Calculations on an O atom (bonded to 1 H at 0.97 Å and 2 Hf at 2.15 to 2.18 Å; bonded to the added H; 0.1 Å into the amorphous InGa3Zn2O8 from the interface) at an O vacancy with added 2 H (charge +4; 1.0 Å into the amorphous HfO2 from the interface) in a stack of non-crystalline HfO₂ layer over a non-crystalline InGa₃Zn₂O₈ underlayer with HSE (remark: one small model of the interface; includes a wider rearrangement of the stack; the passivant doesn't stay bonded at the defect) yield an intrinsic-atomic-orbital (IAO) charge of O (ground state) of -0.76 e. Calculations on HF-induced splitting of Zr(OH)₃-OZr(OH)₃ (ZrO₂ model cluster) at its Zr–O bond under aqueous conditions (explicit solvation by 6 further H2O, 1 mol dm⁻³ etchant, mechanism in which the metal first coordinates the new ligand) with ωB97M-V/SMD//B3LYP-D4 (remark: this method missed its lab check; includes the metal's uptake of water; the metal may hold too few waters; forms with a further bridge, which can be much lower, were left out) yield a Gibbs energy of the third intermediate relative to the separated reactants (with the bond whole and a new group other than water on the metal, 25 °C) of -101.4 kJ/mol and a Gibbs energy of the product complex relative to the separated reactants (25 °C) of -123.3 kJ/mol.